orthorhombic VZrHf2N4 (No. 47), under 3 GPa pressure; HISS; net magnetic moment: 0.27 μB per atom
beta-uranium disilicide; MS-B86bl; net magnetic moment: 0.60 μB per atom